We ran r2SCAN meta-GGA on Cs₂TiO₃ (cesium metatitanate) (Cmcm) and found that its density ρ is 4.28 g/cm^3, its decomposition energy (negative if stable) is 13 meV atom⁻¹ and its cohesive energy of the solid is 5.03 eV atom⁻¹.
When Pa₃In₄ (P4/mbm) is calculated with r2SCAN meta-GGA, the density ρ is 10.49 g/cm^3, the cohesive energy of the solid is 4.17 eV atom⁻¹ and the total DOS at the Fermi energy is 1.103 per eV per atom.